Computed values

[HSE06 (relaxed in HSE06)] substitutional F on the O site in amorphous In-Ga-O (In:Ga = 1:2), where the host O had bonds of 1.78 Å to Ga and 2.05 and 2.12 Å to In, Fermi level at the bottom of the conduction band, with respect to 1/2 F2 and 1/2 O2 (remark: a learned potential made the glass; not checked against measurements; one site in one model; includes a lasting rearrangement of the glass): E_form, charge state -1 = -0.03 eV
[RPBE + dilute-defect thermodynamics] CoSi in P213, interstitial Si, having pushed one Co off its site (remark: not checked against measurements; may not be converged with the cell's size): E_f,eff (low T, stoichiometric composition) = 5.92 eV
[GGA-PBEsol] wurtzite AlN with Be on 6.25% of the cation sites and compensating vacancies on 2.08% of the N sites, stress-free, one quasi-random Al45Be3N47 cell (remark: not checked against measurements): lattice parameter a = 3.109 Å, c-axis lattice constant = 4.960 Å
[HISS] interstitial H in a non-crystalline In-Ga-Zn mixed oxide (In:Ga:Zn = 3:1:2 by moles of metal), mean value over the sites (remark: a learned potential made the glass; leaves out levels buried in the valence band, so may be too shallow): filled Kohn-Sham defect level of H relative to the conduction band minimum (CBM) in the -1 charge state = -2.61 eV
[PBEsol ΔSCF on r2SCAN+rVV10 geometries] amorphous Si2N2O with 1.7 NH2, 3.4 OH and 3.4 NH per nm², surface Si atom (bonded to 3 O and N; 1.8 Å below the surface's top heavy atom) (remark: its lab check passed, but had no case like this; one small patch, and a learned potential made the glass; the surface is metastable, as it has a lower form): EB(Si 2p3/2) (E_vac = 0, calibrated to one experimental line) = 107.08 eV, Si 2p3/2 BE shift from the substrate signal = 0.62 eV
[HSE] V_O defect in the interface region of a-Al2O3 on a-InGaZn4O7, 2.2 Å into the amorphous InGaZn4O7 from interface 1, site bonded to 4 Zn, EF at the VBM of amorphous InGaZn4O7, vs. O2 molecules (remark: one site in one model; a lower structure may be missing; not checked against measurements): E_form(q = +2) = 0.08 eV
[rev-vdW-DF2] CH3NC on Ni(111): d_min(C–Ni), adsorbate C to surface Ni = 1.91 Å, maximum C-N bond length within the adsorbate = 1.43 Å, C–H bond length in the adsorbate = 1.10 Å
[RPBE ΔSCF on r2SCAN+rVV10 geometries] bare (110) face of RuAl, N atom (bonded to 2 H and C, and to Ru of the surface) of intact adsorbed MeNH2, coverage = 1.00/nm2 (remark: not checked against measurements): core-level N 1s binding-energy shift (relative to N bonded to 2 H and C in gaseous MeNH2, after adding the adsorbate-free surface's work function) = -0.41 eV
[r2SCAN+rVV10] amorphous Al2O3 with 7.2 OH per nm², reaction Mo(MeCp)(CO)2(NO) → Mo(MeCp)(CO)(NO)* + CO (Mo(MeCp)(CO)2(NO) = dicarbonyl(methylcyclopentadienyl)(nitrosyl)molybdenum) at a full inhibitor layer of acetylacetone (enol) (bound by Hacac + OH* → C5H7O2* + H2O; 3.6 per nm²), less one molecule per cell,, 1.11 nm² cell (remark: not checked against measurements; one patch of a glass that a learned potential made; the slab has a lower form): ΔE‡ relative to the separated reactants = 1.41 eV, activation barrier relative to the adsorbed state = 2.08 eV, ΔETS, inhibited minus uninhibited surface, each at its best site = 1.31 eV, energy of the adsorbed products relative to the separated reactants = 1.22 eV, reaction energy between isolated reactants and isolated products = 1.37 eV
[PBE0-D3(BJ)] the gas-phase reaction SeH(OEt) → Se + EtOH (remark: not checked against measurements): enthalpy of reaction at 298 K = 99.1 kJ mol⁻¹, reaction entropy ΔSr (298 K, 1 bar) = 118 J/(mol K)
[r2SCAN+rVV10] wurtzite GaN doped with 41.7% Lu on the cation sites, zero external stress, random alloy modelled by one Ga28Lu20N48 SQS (remark: this method missed its lab check): ion-clamped dielectric constant perpendicular to c = 5.88, electronic contribution-only relative permittivity ε∞,33, 3 ∥ c = 6.02
[GGA-PBEsol] oxygen vacancy in W(110)/amorphous Al2O3/W(110) capacitor stack, d = 1.3 Å from the electrode's outermost plane, interface 2, 1 Al + 3 W coordination, 8.8×10¹³ cm^-2 (remark: one site in one model): change in the electrode's Bader electron count caused by the defect = 0.95